r2SCAN+rVV10 run on tetradymite (Bi2Te2S) (R-3m) finished: net magnetic moment μ = 0.00 μB/atom